[DFT-PBEsol] SiO2(101) (α-cristobalite, 4.9 NH2/nm²), band of the antisymmetric N-H stretch of weakly hydrogen-bonded NH2 bonded to Hf and Si (one mode per cell) at the reacting site after the step N-H* + HfCl4 → N-HfCl3* + HCl, 1.6 nm² cell (remark: one of several forms of this termination; the product may have lower forms): average bond length for the stretching mode = 1.030 Å
[DD-PBE0 on HSE06 geometries] magnesium oxide (MgO), fluorine–fluorine complex (FO–FO), charge +1, spin 1/2, about D2h symmetry, nucleus: Mg with 4 O at 2.02 to 2.09 Å, with the most spin, mean of 2 alike (remark: this charge is never the stable one): e²qQ/h for ²⁵Mg = -4.74 MHz, net spin within the atom's Voronoi cell = 0.157 electrons
[r2SCAN+rVV10] clean a-Al2O3 surface, etch step COF2(g) → COF (on 1 Al and 1 O) + F (on 1 Al), with the surface's O-Al parted (COF2 breaking its C-F bond), 1.11 nm² cell (remark: one patch of a glass that a learned potential made; the saddle covers only a later part of the step): change in outward dipole moment per cell from the initial surface to the transition state = -0.12 e Å
[PBEsol on HSE06 geometries] germanium (Ge), sulfur–gallium complex (SGe–GaGe), at the measured lattice, charge 0, spin 1/2, about C3v symmetry, nucleus: Ge with 4 Ge at 2.45 to 2.46 Å, 9.78 Å from the atom with the most spin, mean of 3 alike (remark: the cell is far too small for this state; sensitive to the k-mesh; rough, as it's sensitive to the k-mesh; the isotropic part lacks core polarization): isotropic hyperfine coupling A_iso of the ⁷³Ge nucleus = -8.71 MHz, b(⁷³Ge) (hyperfine tensor with A∥ = a + 2b) = -0.12 MHz
[DFT-HSE06] bixbyite indium oxide, arsenic substitutional on oxygen (AsO), net spin 0 μB at charge +3 and 1 μB at charge +2, in a metastable form at charge +3 (remark: it has rearranged away from the named sites; a lower electronic state was found; one charge is never the lowest (negative U); one vibration describes it poorly; the host also self-traps holes; such barriers missed their lab check, and real ones can be far lower): classical hole capture barrier at charge +2 from the configuration coordinate diagram = 0.01 eV
[r2SCAN+rVV10 + harmonic transition-state theory on rescaled r2SCAN geometries and vibrations] molybdenum (Mo) (Im-3m, No. 229), iodine diffusing interstitially, under 1 bar each of HI and H2, as if the solution stayed dilute and no compound formed (remark: not checked against measurements; the small cell strains the interstitial, raising its energy; the small cell strains the saddle, raising its energy): log10 permeability in atoms/(m·s) at 100 °C = -140.5, log10 permeability in atoms/(m·s) at 400 °C = -70.7, log10 permeability in atoms/(m·s) at 800 °C = -38.3
[ωB97M-V/SMD//B3LYP-D4] the aqueous cleavage of the Si-Si bond of SiH3-SiH3 (a cluster model of silicon) by F⁻, 1 further explicit water, etchant at 1 mol/L, associative path (remark: this method missed its lab check; no saddle was found, so a constrained structure stands in for it; with so few waters the separated reactants lie too high, so the etchant seems too reactive): ΔG(isolated reactants → TS3) at 25 °C with the Si-O bond forming in TS3 = 45.3 kJ mol⁻¹
[HISS] defect-free O site near the interface of Si4O5N2 on the Si(001) substrate, 0.2 Å into the Si from interface 1, total charge +1, reaction: H in a bond of the channel → H on the interface's O (remark: one path at one site in one model; an end point may not be fully relaxed; more than one step, with one saddle converged; the reactants have a lower arrangement; not checked against measurements): forward barrier height = 1.03 eV
[DFT-r2SCAN] Co diffusion along the coincidence interface of Ru(0001) with Ti-terminated TiN(111), matched at 16:13 surface cells, rotated by 13.9°, TiN strained by 0.3% and 0.3% (remark: this method missed its lab check; an idealized interface): energy difference between substitutional Co and the most stable state of Co there = 0.00 eV, energy of substitutional Co paired with an Ru-site vacancy, relative to the lowest-energy Co state there = 1.67 eV, ΔE of the Co interstitial or interstitialcy vs. the most stable Co configuration there = 2.85 eV
[DFT-r2SCAN] amorphous 3:1:1 indium-gallium-zinc oxide, In atom (bonded to 6 O; 3.75 Å from the defect) at an O vacancy holding one H (charge +1; as H on metal; the missing O was bonded to 2 In and 2 Zn; nearest metals Zn at 1.9 Å, Zn at 1.9 Å, In at 2.1 Å, In at 2.5 Å and Zn at 3.7 Å) (remark: not checked against measurements; a learned potential made the glass; without the cell's charged background, about 0.2 eV higher per unit of positive charge; with the core hole its sign may differ): In 1s BE shift (initial state only) vs. mean In BE of the defect-free film = -0.03 eV, initial-state contribution to the In 1s binding energy shift, referenced to the same atom with no defect present = -0.03 eV
[ωB97X-D3(BJ)] gas-phase oxidative addition MoHCp(CO)2 + SiH2Cl2 → MoH2(SiHCl2)Cp(CO)2: Hirshfeld charge q_Mo in reactant 1 = 0.36 e, r(Si-H) for the reacting bond of reactant 2 = 1.47 Å, Mayer bond order in reactant 2 of the Si–H bond involved in the reaction = 0.94, Hirshfeld atomic charge q(Si) in the second reactant = 0.35 e
[r2SCAN (VASP)] cadmium selenide (CdSe) (P6_3mc, No. 186), Cl solute atom at an Se lattice site near the I2 SF on (0001), charge +1 (remark: not checked against measurements; uncertain by about 0.01 eV from the potential step across the fault): dopant segregation energy at the site closest to the fault plane, taken from the side of the polar fault with the lower dopant energy, negative values meaning segregation is favored = 0.031 eV, minimum segregation energy over sites near the planar fault, for the side of the polar fault on which the defect has the lower energy, negative if bound to the fault = 0.003 eV
[DFT-r2SCAN] platinum impurity at the CSL Σ5 (310)[001] symmetric tilt boundary in fcc copper, most stable site, one solute atom per 0.81 nm²: shortest Pt-Cu distance from the solute = 2.62 Å, Bader charge of the Pt solute = -0.60 e, Pt solute Voronoi volume = 14.4 Å3
[DFT-r2SCAN] amorphous ternary oxide containing gallium and zinc in a mole ratio of 2 to 1, O atom (bonded to 2 Ga and 1 Zn; 3.68 Å from the defect) at interstitial H (charge +1; as a hydroxyl; nearest metals Ga at 2.5 Å, Zn at 2.6 Å, Ga at 3.2 Å, Zn at 3.3 Å and Ga at 3.3 Å) (remark: such values missed their lab check; a learned potential made the glass; includes a lasting rearrangement of the glass): ¹⁷O NMR quadrupolar coupling parameter C_Q = 5.54 MHz, asymmetry parameter of the nuclear quadrupole interaction = 0.68
[rev-vdW-DF2] 4H-polytype SiC(0001) with every topmost Si atom bearing one OH, ordered monolayer of the aminosilane C8H21NSi (O-H* + R-SiMe2(NMe2) → O-SiMe2R* + HNMe2, R = butyl), 3.05 molecules per nm², 1 per cell (remark: this kind of calculation missed its lab check; on the hexagonally stacked one of this polytype's two terraces; the reference surface relaxed to a lower form): d_SAM (top uncoated-surface atom to top adsorbate atom, excl. H) = 6.3 Å
[LAK] C replacing O in a stack of amorphous HfO2 and amorphous SiO2 between TiN(001) electrodes, O excess 1.7 nm⁻², 10.6 Å from the electrode's outer plane at interface 1 (with the amorphous HfO2) and 1.6 Å from the boundary between the oxides, in the amorphous HfO2, at a site bonded to 3 Hf, 8.6×10¹³ per cm² (remark: one site in one model; includes a wider rearrangement of the stack; a lone defect's would differ; not checked against measurements): defect formation energy at the Fermi energy of the electrode relative to graphite and O2 molecules = 5.25 eV
[HISS + transition-state theory with r2SCAN prefactors] interstitial H in amorphous Ga-Zn oxide (Ga:Zn = 1:1), mean over sites (remark: a learned potential made the glass; not checked against measurements; in r2SCAN it would probably ionise first at some sites): lg(k/s⁻¹) for the lowest-barrier H jump from metal to metal at 100 °C in charge state -1 = 1.6
[r2SCAN-D4/SMD//B3LYP-D4] HF2⁻ attack on a Si(OSiH3)F2-OSiH3 cluster representing SiO2 with Si–O bond rupture in aqueous medium, 2 further explicit waters, etchant at 1 mol/L, associative path (remark: this method missed its lab check; the change with temperature is unreliable): log10 k (Eyring, per bond, k in s⁻¹, 80 °C, 1 M etchant) = 8.1
[rev-vdW-DF2 on r2SCAN+rVV10 geometries] amorphous ZnSnO3, reaction Zn-O + NH3 → Zn-NH2 + H-O of one molecule with one Zn-O bond, at one 2.01 Å bond picked for a low transition state, with the attacked Zn bonded to 4 O, and the leaving O to 2 Sn and 1 Zn at angles of 98° and 132° to the bond (remark: barely checked against measurements; a learned potential made the glass; other bonds change too; probably about 0.2 eV too low, to judge by coupled cluster on molecules; the search is unsure in glasses with a metal; the energy may include a settling of the glass; a higher saddle may lie on the way): E(TS) − E(free molecule) − E(empty glass) = 1.11 eV
[HISS] an As vacancy with added H near the interface of Al2O3 on Ga-terminated GaAs(001), 1.7 Å into the GaAs from interface 1, the upper cation-terminated (001) face of GaAs against Al2O3 (remark: one site in one model; shallow levels aren't counted; the passivant doesn't stay bonded at the defect; includes a wider rearrangement of the stack; its depth differs with its charge): most stable defect charge state with the Fermi energy at the valence-band maximum of GaAs = 2 e, stable charge q at the GaAs conduction-band edge Fermi level position = 0.00 e
[PBE0-D3(BJ)//ωB97X-D3(BJ)] the product complex of the gas-phase ligand exchange SiCl2(CH2CH3)2 + Zn(C2H5)2 → SiCl(CH2CH3)3 + Zn(C2H5)Cl, singlet (remark: not checked against measurements): H(298 K) − ΣH(free reactants, 298 K) = -99.0 kJ mol⁻¹
[ωB97M-V/SMD//B3LYP-D4] Si-Si bond cleavage in Si(SiH3)(OH)2-SiH3 (a cluster model of silicon) by HF2⁻ in aqueous solution, 6 further explicit waters, etchant at 1 mol/L, associative path (remark: this method missed its lab check): relative Gibbs energy of the post-reaction complex (25 °C, separated reactants as zero) = -110.1 kJ mol⁻¹
[DFT-r2SCAN] amorphous In-Ga oxide (In:Ga = 1:1), O atom (bonded to 1 In and 2 Ga; 2.68 Å from the defect) at an O vacancy holding one H (charge -1; as H on metal; the missing O was bonded to 3 In and 1 Ga; nearest metals Ga at 1.9 Å, In at 2.4 Å, In at 2.6 Å, In at 2.7 Å and In at 3.1 Å) (remark: not checked against measurements; a learned potential made the glass; it may ionize in a larger cell; metals trap two of the electrons, and in HSE06 such forms are almost never as stable as charge +1; includes a lasting rearrangement of the glass; without the cell's charged background, about 0.2 eV higher per unit of positive charge; with the core hole its sign may differ): O 1s BE shift (initial state only) vs. mean O BE of the defect-free film = -0.05 eV, initial-state contribution to the O 1s binding energy shift, referenced to the same atom with no defect present = 0.01 eV
[transition-state theory on rev-vdW-DF2//r2SCAN+rVV10] β-ZrF4(100) with one extra ZrF4 unit, ligand transfer F* + B(CH3)3 → CH3* + BF(CH3)2, which hands CH3 to the added Zr atom (originally bonded to 6 F), 1.54 nm² cell (remark: r2SCAN+rVV10 missed its lab check on barriers; a lower path may exist; the products lie above the transition state): lg(r/s⁻¹) per free surface site at 150 °C, starting from the gas at a pressure of 1 Torr = -6.4, lg(r/s⁻¹) per free surface site at 250 °C, starting from the gas at a pressure of 1 Torr = -5.3, lg(r/s⁻¹) per free surface site at 350 °C, starting from the gas at a pressure of 1 Torr = -4.6, lg(k/s⁻¹) at 150 °C, reactant already adsorbed = 3.8, lg(k/s⁻¹) at 250 °C, reactant already adsorbed = 5.2
[rev-vdW-DF2 on r2SCAN+rVV10 geometries] GeS2 in the amorphous state, one NH3 molecule, at one cell's bottleneck, centred 2.23 Å from the nearest atom of the undisturbed glass, closest contact N to Ge 2.23 Å (remark: not checked against measurements; a learned potential made the glass; a lower path may be missing): energy barrier for permeation from the gas phase to the highest saddle point on the most favourable path through the glass = -0.13 eV, energy barrier for diffusion along the easiest path through the glass (highest point minus lowest-energy site) = 0.85 eV
[RPBE//r2SCAN+rVV10] clean GaP(110), etch step *PH2 + *PH → *P + PH3(g) (PH3 forming from PH2 and a neighbouring PH; once the site has reacted with 3 HBr), 1.25 nm² cell (remark: not checked against measurements; the initial surface may have a lower form; the product's form varies between like surfaces): reaction energy for infinitely separated products = 0.88 eV, ΔEr with products still adsorbed = 0.99 eV
[r2SCAN ΔSCF on r2SCAN+rVV10 geometries] non-crystalline HfO2 carrying 6.7 OH per nm² of surface, C atom (bonded to 2 F, and to O and Hf of the surface) of intact adsorbed CF2, coverage 0.84 per nm² (remark: not checked against measurements; one small patch, and a learned potential made the glass; partly dissociated, with a bond stretched by over 18%; at best metastable, as a reacted form is lower; a bond of the surface opens): shift in C 1s core ionisation energy relative to carbon attached to 2 F in CF2 gas = -5.21 eV, initial-state component of the C 1s binding energy shift with respect to C coordinated by 2 F atoms in gaseous CF2 = -1.97 eV, screening contribution to the C 1s binding energy shift with respect to C bound to 2 F atoms in gaseous CF2 = -3.24 eV
[r2SCAN+rVV10 on rev-vdW-DF2 geometries] clean Al(111), ordered monolayer of the phosphonic acid C10H6F17O3P (R-PO(OH)2 → RPO3* + H2, R = 1H,1H,2H,2H-perfluorodecyl), 2.9 molecules per nm², 1 per cell (remark: this kind of calculation missed its lab check; such changes were mostly too negative; a thicker slab binds a little more weakly): Φ_coated − Φ_uncoated = 0.73 eV
[TASK] O vacancy near the interface of amorphous Al2O3 on the (001) surface of bixbyite In2O3, 0.0 Å into the amorphous Al2O3 from interface 2 (remark: one site in one model; shallow levels aren't counted; the defect moves or rebonds away from this site; includes a wider rearrangement of the stack; a lower structure may be missing): energetically favored charge state for a Fermi energy at the top of the bixbyite In2O3 valence band = 2 e, ground-state defect charge q for εF at the conduction-band minimum of In2O3 (bixbyite) = 0.00 e
[r2SCAN+rVV10] OH/H-terminated AlN(10-10) (one OH on each surface Al, one H on each surface N), band of the Al-O stretch of OH bonded to Al and Hf (one mode per cell) at the reacting site after the step O-H* + HfCl4 → O-HfCl3* + HCl, 0.9 nm² cell (remark: the product may have lower forms): average bond length for the stretching mode = 1.774 Å, bond-parallel Cartesian force constant k∥ between the two bonded atoms = 14.5 eV/Å²
[binary-encounter-Bethe (BEB) theory on G0W0 levels//ωB97X-D3(BJ)] gaseous ZrCl3(SMe), name: trichloro(methanethiolato)zirconium (remark: not checked against measurements): total electron-impact ionization cross section Q_ion(100 eV) = 20.2 Å², total electron-impact ionization cross section Q_ion(200 eV) = 15.6 Å², total electron-impact ionization cross section Q_ion(500 eV) = 8.90 Å², total electron-impact ionization cross section Q_ion(1000 eV) = 5.34 Å²
[RPBE on r2SCAN+rVV10 geometries] ferroelectric orthorhombic (Pca2_1) Hf0.5Zr0.5O2(001) sandwiched between RuAl(110) electrodes under short-circuit conditions, 8 cation planes thick, ordered alloy, CsCl-type RuAl strained to fit the film, abrupt single-domain model, polarization counted from cubic fluorite, with 1/2 O added and 1/2 H added for each outermost cation at its top interface, polarized away from the top interface (remark: not checked against measurements; includes any change in the interface's reconstruction): reaction energy for hydroxylating the stoichiometric interface from O2 and H2 at 0 K, uncorrected = -2.98 eV per OH added